Computed values

rhombohedral Zr3CN [R-3], neutral C self-interstitial, 30-atom cell / DFT (LDA) / electronic DOS in a window of about ±0.4 eV centered on the Fermi energy 0.508 states/eV per atom
ZrSeS2, Zr-site vanadium (next to 4 S and 4 Se) in a sheet, 1 in 8 / DFT-r2SCAN / lattice parameter along the a axis 3.661 Å / b lattice parameter 5.271 Å / geometric thickness (center to center of the outermost atoms) 6.221 Å / average nearest-neighbor distance at the 8-coordinate dopant site 2.602 Å / relative change in area per atom -1.429 %
FePdSi4 [R-3m] / SevenNet-l3i5 (machine-learned potential) / cell volume per atom 14.2 Å³ per atom
tetragonal ordered Mg0.625Zn0.375O [I4/mmm] / rigid-ion Morse (force field) / ZnO–MgO mixing energy (Fm-3m endmembers as reference) 2.605 meV per atom
tetragonal NiPd2RuGe2 [P-4m2], Pd-site Au, 1 in 8 / DFT-PBEsol / lattice parameter along the a axis 3.663 Å / lattice constant c 6.382 Å / average nearest-neighbor distance at the 13-coordinate dopant site 2.909 Å / ΔV_atom/V_atom 1.079 %
monoclinic silver [C2/m], neutral single vacancy (site 2 of 2), 27-atom cell / DFT (LDA) / electronic DOS in a window of about ±0.4 eV centered on the Fermi energy 0.256 states/eV per atom
TiSi2, (010) film, about 8 Å thick, with Al for the outermost Si / DFT (LDA) / calculated band gap Eg 0.00 eV
antimony triselenide, Sb-site Sn in a sheet, 1 in 14 / DFT-PBEsol (remark: doubtful: the moment doesn't fit the electron count, so bands are partly filled on this k-mesh) / total spin moment ms of the cell 0.566 Bohr magnetons / largest local magnetic moment (spin contribution) 0.088 Bohr magnetons
hexagonal Sc2OSSe [P63mc], (11-20) face, 7.1 Å film / DFT-PBEsol / mean nearest-neighbour distance 2.242 Å / distance between the top and bottom atomic planes of the slab 6.523 Å / shortest interatomic distance 1.869 Å
In5Al3As2Sb6 [Pm] / RPBE (remark: doubtful: the gap is so narrow that the bands may be crossed or inverted) / calculated band gap Eg 0.13 eV
trigonal Ru3TiSc2 [P-3m1] / PET-OMat-S (machine-learned potential) / G_VRH 62.77 GPa / isotropic Young's modulus in the Voigt–Reuss–Hill (VRH) scheme 166.5 GPa / ω_max(Γ) of the simulation cell 267.3 1/cm / ScRu–TiRu mixing energy (Pm-3m endmembers as reference) -7.011 meV per atom / Hill-averaged Poisson ratio 0.326 / longitudinal sound speed in the polycrystalline material 5.619 km s⁻¹
trigonal ZrHf2Se6 [P-31m], 2D sheet, 1 layer / r2SCAN+D3(BJ)-ATM / calculated band gap Eg 0.93 eV
ZrGeO4 [I41/a] / DFT (LDA) / calculated smallest valence-to-conduction band gap at the same k-point 3.901 eV
ordered Sn1.5Ge1.5H, 2D sheet, with Br for the outermost H / DFT-PBEsol / mean nearest-neighbour distance 2.491 Å / geometric thickness (center to center of the outermost atoms) 14.17 Å / substituent–host NN distance in the slab 2.352 Å
triclinic Si2GeN4 [P1], neutral Ge self-interstitial, 28-atom cell / DFT-r2SCAN / largest displacement magnitude among host-lattice atoms 0.280 Å
β′-ZnCu, (110) face, 10.3 Å film / DFT-PBEsol / E_surf 1.41 J m-2